First-principles data

- Pb4SnS4Se (C2/m), neutral Sn_i center, 30-atom cell, from the pure elements: HSE06 (remark: doubtful: it includes the strain energy of another functional's geometry) E_form 2.65 eV
- ordered InTe0.5Se0.5 (R-3m), neutral V_In center, 28-atom cell, from the pure elements: PET-OMat-S (machine-learned potential) E_form 0.33 eV
- ordered Hf0.75Zr0.25O2 (Amm2), neutral V_O center (site 5 of 6), 24-atom cell, from the pure elements: PBEsol E_form 6.18 eV
- Sr3Ca4Zn (P4/mmm), neutral C_i center, 32-atom cell, from the pure elements: LDA (remark: doubtful: it includes the strain energy of another functional's geometry) E_form 0.65 eV